[DFT (PBE)] (10-10) α-Zr surface [P63/mmc, no. 194], film 16.5 angstroms in thickness: density of states within about 0.2 eV of the Fermi level = 1.197 states/eV per atom
[PET-MAD-S 1.6 (machine-learned potential)] Ti4S4TeSe3, Cl substituting for Se in a sheet, 1 in 9: substitution energy = -1.2 eV
[DFT (LDA)] BiSnSbTe4 [R3m, no. 160], sheet, layer count 1: electron effective mass = 0.10 electron masses
[SevenNet-0 (machine-learned potential)] ZrGa3 [C2/m], neutral B interstitial, 32-atom cell, Zr-rich: formation energy = 1.6 eV
[DFT (PBEsol)] TiMo3C2N2 [P-3m1], P substituting for C, 25% P: density of states within about 0.4 eV of the Fermi level = 0.371 states/eV per atom
[DFT (PBE)] gamma-TiCu [P4/nmm], (100) surface, 4.7 Å film: mean distance to the nearest neighbour = 2.590 Å, distance between the film's outermost nuclei = 2.991 Å, shortest distance between two atoms = 2.556 Å
[HSE06@PBE] GaInS2 [R3m, no. 160], sheet, N = 2 layers (remark: doubtful): electron affinity = 4.6 eV
[revTPSS] sinoite (Si2N2O), point defect Sb_Si, site fraction 1/12 (remark: doubtful: it includes the strain energy of another functional's geometry): substitution energy = 6.1 eV
[DFT (PBE)] (001) Ti4HfN5 surface [I4/m, no. 87], film 6.5 angstroms in thickness: surface energy = 1.3 J/m²
[DFT (PBEsol)] CaCuPt4 [Cmmm]: volume = 17 Å³ per atom
[DFT (PBEsol)] Ta [Im-3m], (001) surface, 13.1 Å film: surface energy = 2.8 J/m²; vs expt.: Ta (bcc, Im-3m): mean surface energy 2.9 J/m² (value for 0 K)
[DFT (r2SCAN)] WSiC2 [P63mc], Ga substituting for Si, 1 in 8: substitution energy = 0.9 eV